Formula; System; Theory; Remark; Result
stepped 4H-SiC(000-1) surface with bilayer steps, H-terminated except at the reaction site; "reaction BH2* → BH* + H* (decomposition of an adsorbed fragment; the group's H moves to a surface Si atom that is two bonds from its site) at two neighbouring atoms of a step's edge (Si-BH2 and bare Si), surface supercell of 2.62 nm²"; r2SCAN+rVV10; not checked against measurements; reaction energy 0.47 eV
reaction C6H6* → CHCHCHCHCHCH* on Pt(111); -; rev-vdW-DF2; not checked against measurements; reaction energy (each species adsorbed separately) 0.99 eV